First-principles data

formula  symmetry  system  theory  proportion of antisites at 1000 K predicted by a cluster expansion of machine learning interatomic potential energies [%]  cluster-expansion ordering energy based on a machine-learned interatomic potential [meV/atom]
B₃CSc₄  R-3m, no. 166  pair: B C  PET-MAD, in a cluster expansion on structures that the potential relaxed and DFT didn't  0.0  264